First-principles data

DFT (PBEsol) run on GB diffusion of Fe in the Σ5 (210)[001] symmetric tilt GB of fcc Cu (remark: the same calculation in r2SCAN missed its lab check) finished: segregation energy relative to the most stable site in bulk Cu (negative = favourable) = -0.03 eV